Q: What does r2SCAN meta-GGA give for cobalt monoaluminide (Pm3̄m) (in uniaxial strain normal to (110), lateral lattice held) (remark: run without spin, though a magnetic state lies lower at the highest stress; past the first instability in r2SCAN)?
A: The minimum eigenvalue of the acoustic tensor at 15% tensile strain is -3.3 GPa, the minimum eigenvalue of the acoustic tensor at 18% tensile strain is -13.6 GPa and the minimum eigenvalue of the acoustic tensor at 21% tensile strain is -20.3 GPa.

Task: estimate the rev-vdW-DF2//r2SCAN+rVV10 result for a neutral Al atom on In's site in clean InAs(111)B-2×2 (1.92 nm² cell) (remark: r2SCAN+rVV10 missed its lab check).
Answer: 6th-to-2nd-layer segregation energy, negative when segregation is favoured -0.04 eV and segregation energy from the sixth to the fourth atomic layer, negative if favourable 0.08 eV

Task: estimate the RPBE//rev-vdW-DF2 result for Al(N(CH₃)₂)F₂ adsorbate on NiAl(100) with Al termination (remark: the same calculation in rev-vdW-DF2 missed its lab check).
Answer: adsorption energy (negative values indicate binding) -2.02 eV and E_form (ref. Al(s), CH₄(g), NH₃(g), HF(g), H₂(g)) -2.42 eV

Task: estimate the HSE06-D3(BJ) on r2SCAN+rVV10 geometries result for a bilayer of MoSiGeN4 (N-Ge-N-Mo-N-Si-N from the bottom) on MoSi2N4 in AbBcBbA AcCbCcA stacking (sites lettered from the bottom, anions in capitals, strained to a common lattice) (remark: not checked against measurements).
Answer: potential step (top vacuum minus bottom vacuum) 586.7 mV

Q: What does HISS + transition-state theory with a kT/h prefactor give for an O vacancy near the interface of amorphous HfO2 on amorphous SiO2 (model 2) (1.0 Å into the amorphous HfO2 from interface 1, total charge +2, reaction: H in the O vacancy + H on a nearby anion → the vacancy + H2) (remark: one path at one site in one model; the reactants have a lower arrangement; not checked against measurements)?
A: The lg(kf/s⁻¹), ZPE-corrected, at 125 °C is 2.8 and the lg(kf/s⁻¹), ZPE-corrected, at 400 °C is 7.2.

Task: estimate the r2SCAN-D4/SMD//B3LYP-D4 with no outer waters result for the aqueous conversion of [Hf(C3H6NO3)(OH)3(H2O)] (distorted octahedral, singlet, ligand bound by 1 alcohol O and 1 carboxyl O, protonated at amine N) to [Hf(C3H6NO3)(OH)3(H2O)] (octahedral, singlet, ligand bound by 1 amine N and 1 carboxyl O, protonated at alcohol O) (ligand, in any protonation state: L-serinate) (remark: not checked against measurements).
Answer: standard Gibbs energy change (ΔG°, 25 °C) -12.0 kJ/mol

Task: estimate the HISS result for W on In's site next to Zn on Ga's site in InGaZnO4 (P2/m) (with its cations ordered, on the In site with 6 O neighbours at a mean 2.19 Å, net spin 0 μB at charge +2 and 1 μB at charge +1) (remark: this method missed its lab check).
Answer: E(+/2+) - E_VBM 2.72 eV and E_CBM - E(+/2+) 1.32 eV

Task: estimate the HSE06 on r2SCAN geometries result for an O atom (bonded to 1 Ga and 2 Zn; to 1 In, 1 Ga and 2 Zn without the defect; 3.04 Å from the defect) at two interstitial H from a split H2 (charge 0; as one H on metal and a hydroxyl; the metals nearest to either H are Zn at 1.7 Å, Zn at 1.8 Å, Zn at 2.2 Å, In at 2.6 Å and In at 2.8 Å) in non-crystalline In–Ga–Zn oxide with [In]:[Ga]:[Zn] = 2:1:3 (remark: such values missed their lab check; a learned potential made the glass).
Answer: C_Q (e²qQ/h) of ¹⁷O 2.04 MHz

Q: What does rev-vdW-DF2 give for the band of the bend of CH bonded to two C and Hf (the 5th highest in wavenumber of 6 such; 4 modes per cell) at the reacting site before the step O-Hf(C5H5)2Cl* + H2O → O-Hf(C5H5)2(OH)* + HCl (earlier: HfCp2Cl2 binds at O-H and loses Cl as HCl) on (101) surface of α-cristobalite SiO₂ with 4.9 Q³ silanols/nm² (1.6 nm² cell) (remark: not checked against measurements)?
A: The absolute IR intensity A per cell (E-field perpendicular to the surface) is 44 km/mol.

Q: What does DD-PBE0 on HSE06 geometries give for a F interstitial adjacent to a substitutional vanadium impurity at the Si site in 4H-carborundum (4H polytype, charge +1, spin 1/2, on the quasi-cubic site of Si, about C1 symmetry, nucleus: C with 4 Si at 1.96 to 1.98 Å and 1 V at 2.14 Å, 2.14 Å from the atom with the most spin)?
A: The ¹³C isotropic hyperfine parameter a_iso is -5.64 MHz, the dipolar ¹³C hyperfine coupling constant T (A∥ = a_iso + 2T) is 4.01 MHz and the spin-up minus spin-down electron count in the atom's Voronoi cell is 0.037 electrons.

Task: estimate the LC-ωPBE-D3(BJ)/SMD//B3LYP-D4 result for the reaction of H₂O₂ with GeH(SiH₃)₂–OH (model compound for SiGe) in water that cleaves the Ge–O linkage but not the reagent's O–O bond (3 further explicit waters, etchant at 1 mol/L, direct path with no adduct) (remark: this method missed its lab check).
Answer: free energy of activation ΔG_act (25 °C, max. rise from reactants or any prior minimum) 86.8 kJ/mol and log10(k_Eyring/s⁻¹) per bond at 25 °C with 1 mol/L etchant -2.4

Q: What does HSE06 hybrid DFT give for interstitial C close to the interfaces between SiO₂ and both polar basal faces of 4H-SiC (model 3) (0.6 Å into the amorphous SiO2 from interface 2, the C face, (000-1), of 4H-SiC against SiO2, bonded to 1 C + 1 O at charge +2, bonded to 1 C + 1 H + 1 O + 1 Si at charge -2, Fermi level at the VBM of 4H-SiC, against graphite) (remark: one site in one model; includes a wider rearrangement of the stack; a charge may be bound only by the small cell; not checked against measurements)?
A: The formation energy for a defect charge of -1 is 5.59 eV.